Computed values

compound & space group & method & remark & heat of formation [eV per atom] \\
\hline
NiCo2Si3 & P4/mmm & PBEsol & - & -0.5 \\
BiRuAl2O6 & R3 & PBEsol & - & -1.9 \\
Ru6PdNiSi4 & Pm & PET-OMat-S (machine-learned potential) & - & -0.4 \\
Li3SbO4 (lithium orthoantimonate) & Pmn21 & TPSS & doubtful: it includes the strain energy of another functional's geometry & -1.8 \\
Li4PtPdF12 & R-3m & PET-MAD-S 1.6 (machine-learned potential) & - & -2.1 \\
AgSbO3 (silver antimonate) & R-3c & PBEsol & - & -1.0 \\
Sr2FeSbO6 & C2/m & PBE+U & - & -2.5 \\
SiGe & I-4m2 & LDA & - & 0.2 \\